Calculated properties

[GGA-PBEsol] Co substituting for Sc at the coincidence interface of Al3Sc(111) with N-terminated TiN(111), one solute atom per 0.87 nm², matched at 1:4 surface cells, rotated by 0°, TiN strained by -3.4% and -3.4% (remark: not checked against measurements; an idealized interface, with no sites tried inside the TiN; the solute relaxes over 1 Å off that site): lowest segregation energy, referenced to a substitutional site in bulk Al₃Sc (negative values favour segregation) = -0.37 eV
[r²SCAN] Mo_Al at the Σ5 (310)[001] STGB in L1₂ Al₃Sc, segregation site: most compressed Al, boundary area per solute atom = 1.06 nm² (remark: not checked against measurements): energy change on moving the solute from a substitutional site in bulk Al₃Sc to the segregation site = 0.05 eV
[GGA-PBEsol] Al₃Sc(111)/SiO₂(0001) coincidence interface (α-quartz, O-terminated), W on Al site, areal solute density 1/0.87 nm⁻², commensurate 3:4 surface cells, θ = 30°, ε(SiO₂) = 1.7%, 1.7% (remark: not checked against measurements; an idealized interface, with no sites tried inside the SiO2; the partner has distorted; a lower structure may exist): lowest segregation energy, referenced to a substitutional site in bulk Al₃Sc (negative values favour segregation) = -0.41 eV
[RPBE+D4] Co on Sc sites at the coincidence-matched interface of bilayer graphene with Al₃Sc(111), one solute per 0.87 nm² of interface, 3:16 surface-cell match, rotation angle 30°, graphene under 1.8% and 1.8% in-plane strain (remark: not checked against measurements; an idealized interface, with no sites tried inside the graphene): lowest segregation energy, referenced to a substitutional site in bulk Al₃Sc (negative values favour segregation) = -0.47 eV
[r²SCAN] W-for-Sc substitution at the coincidence-type interphase boundary between (111)-oriented Al₃Sc and (0001)-oriented Ru, solute on the most open Sc site, interfacial coverage 1 atom / 0.87 nm², surface cells matched 3:13, rotation 16.1°, Ru strained 2.7% and 2.7% (remark: not checked against measurements; an idealized interface, with no sites tried inside the Ru): energy change on moving the solute from a substitutional site in bulk Al₃Sc to the segregation site = -0.25 eV
[r²SCAN] Ni-for-Sc substitution at the coincidence-type interphase boundary between (111)-oriented Al₃Sc and (0001)-oriented Ti, 1 solute per 0.87 nm², 1:4 surface unit cell match, twist angle 0°, Ti strain -1.6% and -1.6% (remark: not checked against measurements; an idealized interface, with no sites tried inside the Ti): lowest segregation energy, referenced to a substitutional site in bulk Al₃Sc (negative values favour segregation) = -1.07 eV